{"formula": "C12H36Br8N6O2Pd3", "sg": "#2", "xc": "r2SCAN+rVV10", "average N Bader charge [e]": -1.09, "average H Bader charge [e]": 0.27, "average Pd Bader charge [e]": 0.54, "average C Bader charge [e]": 0.16, "average O Bader charge [e]": -1.22, "average Br Bader charge [e]": -0.51}
{"formula": "potassium cobalt selenide K6CoSe4", "sg": "#186", "xc": "r2SCAN+rVV10", "m_e* (DOS) [m_0]": 2.1, "effective density of states for electrons at T = 300 K [cm⁻³]": 7.4e+19, "energy separation to the next conduction band of the same spin [eV]": 0.17, "m_h* [m_0]": 22, "density-of-states mass m_d* for holes [m_0]": 15, "N_V (300 K) [cm⁻³]": 1.5e+21}
{"formula": "La3Pt2Al9 intermetallic", "sg": "#71", "xc": "r²SCAN", "reflectivity at 450 nm [%]": 55, "reflectivity at 550 nm [%]": 58, "reflectivity at 633 nm [%]": 59, "reflectivity at 650 nm [%]": 58}
{"formula": "IrPtZn4Ge2", "sg": "P-6m2", "xc": "r²SCAN", "bulk modulus K [GPa]": 142}